DFT results

* CsRbGe2Cl6 (#6), uniaxial [100] strain of +1.6%, laterally clamped: revPBE+D3(BJ) electron effective mass m* 1.40 m_e
* H2S (#102): DFT-LDA electron effective mass m* 0.35 m_e
* Mo4SSe7 (#8), under uniaxial strain of -1.6% in the [010] direction: PBE+D3(BJ) (remark: doubtful) electron effective mass m* 0.52 m_e
* WS2 (P63/mmc), -2.4% uniaxial strain along [11-20]: GFN1-xTB (tight binding) (remark: doubtful) electron effective mass m* 0.82 m_e